{"compound": "PbSnIn7", "space_group": "P312, no. 149", "method": "PBEsol+SOC", "remark": "doubtful: it includes the strain energy of another functional's geometry", "energy relative to the composition-weighted average of In7Sn2 and In7Pb2 in their P-31m forms [meV/atom]": 1.849}